[r2SCAN meta-GGA] TiMo2C2 (C2/c, #15): modulus of rigidity (G) = 154 GPa, elastic modulus (E) = 381 GPa
[r2SCAN+rVV10] Sc6Bi5Te (C2/m, #12): modulus of rigidity (G) = 39 GPa, elastic modulus (E) = 99 GPa
[r2SCAN meta-GGA] ScMn2SiC (Cmcm, #63): modulus of rigidity (G) = 86 GPa, elastic modulus (E) = 218 GPa
[r2SCAN meta-GGA] Sc2InC (P63/mmc): modulus of rigidity (G) = 61 GPa, elastic modulus (E) = 150 GPa
[r2SCAN meta-GGA] Ca2P6O17 (P21, #4): modulus of rigidity (G) = 28 GPa, elastic modulus (E) = 70 GPa
[r2SCAN+rVV10] MgBeSn2P4 (I-4, #82): modulus of rigidity (G) = 39 GPa, elastic modulus (E) = 99 GPa
[r2SCAN+rVV10] stannite copper magnesium tin selenide: modulus of rigidity (G) = 22 GPa, elastic modulus (E) = 58 GPa
[r2SCAN meta-GGA] gamma-YDS: modulus of rigidity (G) = 66 GPa, elastic modulus (E) = 172 GPa; vs measured: shear modulus 61 GPa (γ, ceramic), Young's modulus 155 GPa (γ, ceramic)
[r2SCAN+rVV10] Cu2WTe4 (I-42m, #121): modulus of rigidity (G) = 18 GPa, elastic modulus (E) = 44 GPa
[r2SCAN meta-GGA] Tl2MgSiTe4 (I-42m): modulus of rigidity (G) = 12 GPa, elastic modulus (E) = 30 GPa
[r2SCAN+U] usovite-type Ba2CaCuV2F14: modulus of rigidity (G) = 29 GPa, elastic modulus (E) = 75 GPa
[r2SCAN meta-GGA] Cu2ZnSiSe2S2 (Pmn21, #31): modulus of rigidity (G) = 34 GPa, elastic modulus (E) = 90 GPa
[r2SCAN+rVV10] chalcopyrite LiInSe2 (I-42d): modulus of rigidity (G) = 15 GPa, elastic modulus (E) = 39 GPa
[r2SCAN meta-GGA] ZrNi4Ge2 (P42/mnm, #136): modulus of rigidity (G) = 75 GPa, elastic modulus (E) = 199 GPa
[r2SCAN meta-GGA] SrPd8Cu4 (I4/mmm): modulus of rigidity (G) = 50 GPa, elastic modulus (E) = 134 GPa
[r2SCAN meta-GGA] hcp metallic lithium (P63/mmc, #194): modulus of rigidity (G) = 5 GPa, elastic modulus (E) = 13 GPa; vs measured: Li (Im-3m): Young's modulus 11.47 GPa; Li (phase not stated): shear modulus 4.2 GPa (83 K, low reliability)